DFT results

compound & space group & case & theory & result \\
\hline
o-zirconium(IV) nitride & - & Na_{i} & the study of a defect (r²SCAN, against HSE06's band edges) & defect's formation energy in mid-gap, under the growth that favours it 2.79 eV; interstitial's formation energy in mid-gap, from its element 1.89 eV \\
SrMg6Si2 & P4/mmm & - & r2SCAN meta-GGA & bulk modulus 48 GPa \\